With r²SCAN, we obtain for W₂RuPt (space group P4/mmm) an elastic stiffness coefficient c13 of 220.9 GPa, an elastic stiffness coefficient c33 of 543.9 GPa, an elastic stiffness coefficient c44 of 216.2 GPa, a ν_H of 0.271, a polycrystalline longitudinal sound velocity of 5.548 km s⁻¹ and a transverse sound velocity v_t of the polycrystalline aggregate of 3.108 km s⁻¹.

Calculations on ordered Hf₀.₅Ti₁.₅N (space group Imma) with PBEsol yield an electronic DOS in a window of about ±0.4 eV centered on the Fermi energy of 0.496 states/eV per atom.

Calculations on ordered Hf₀.₅Ti₀.₅Zn (space group P4mm) (on the lattice of HfTiAg2) with r²SCAN (remark: doubtful: differences from other cells or methods may come from unequal k-meshes, smearings or other settings) yield a lowest Γ-point phonon frequency excluding acoustic modes (imaginary reported as negative) of 108.8 cm^-1.

With rVV10, we obtain for ZrPb2S5Se (space group P3m1) (remark: without LO-TO splitting) a highest Γ-point phonon frequency of 283 cm^-1.